formula	space group	system	theory	result
ZrB2 (zirconium diboride)	P6/mmm	Nb dopant on a Zr site	DFT-r2SCAN	net Bader charge of niobium 1.35 e; Nb magnetic moment 0 μ_B; trace of the relaxation volume tensor -3.5 Å^3; minimum Nb-B distance 2.53 Å; minimum Nb-Zr distance 3.16 Å
Ta2C (tantalum hemicarbide)	P-3m1	Nb interstitial	DFT-r2SCAN	net Bader charge of niobium -0.64 e; Nb magnetic moment 0 μ_B; trace of the relaxation volume tensor 24.3 Å^3; minimum Nb-C distance 2.41 Å; minimum Nb-Ta distance 2.44 Å